Q: What does GGA-PBEsol give for Sr2HfFeO6 in Fm-3m?
A: The incompressibility is 188 GPa.

Q: What does GGA-PBEsol give for Fe7Si in No. 139?
A: The incompressibility is 211 GPa.

Task: estimate the PET-OMat-S (machine-learned potential) result for Au3Ge in No. 59.
Answer: incompressibility 110 GPa

Q: What does SevenNet-0 (machine-learned potential) give for FeCo2Si in P4/mmm (remark: doubtful: it relaxed to a cell whose proportions differ from the given one's by over 8%)?
A: The incompressibility is 199 GPa.

Q: What does PET-OMat-S (machine-learned potential) give for ZrMn2Pd9 in No. 123?
A: The incompressibility is 144 GPa.

Q: What does PET-OMat-S (machine-learned potential) give for ErPdAs2 in No. 129 (on the lattice of UPdAs2)?
A: The incompressibility is 101 GPa.

Task: estimate the MACE-MPA-0 (machine-learned potential) result for CaTa2O6 in No. 123 (on the lattice of SrTa2O6).
Answer: incompressibility 177 GPa

Q: What does rVV10 give for 2H-NbSe2 in No. 194 (remark: doubtful: a label or description may not fit the structure that was computed)?
A: The incompressibility is 46 GPa.
When it is measured, the bulk modulus is 41 GPa.

Q: What does SevenNet-l3i5 (machine-learned potential) give for MgCrRh4Ga2 in No. 123?
A: The incompressibility is 167 GPa.

Task: estimate the PET-OMat-S (machine-learned potential) result for Co3Mn2Ru2Ni in No. 115.
Answer: incompressibility 122 GPa

Q: What does r2SCAN+D3(BJ) give for COS in No. 160?
A: The incompressibility is 7 GPa.

Task: estimate the r2SCAN+rVV10 result for NiCl2 in No. 14.
Answer: incompressibility 26 GPa
In the lab, NiCl2 (R-3m) shows a bulk modulus of 25.3 GPa.